{"formula": "BiSbTe3", "sg": "P2/m, No. 10", "case": "Mg substitutional on Bi (MgBi), an ordered alloy", "xc": "hybrid DFT (HSE06)", "distance from the Mg atom to its nearest neighbour, Te (charge -1) [Å]": 2.92, "displacement of the Mg atom from the lattice site (charge -1) [Å]": 0.10}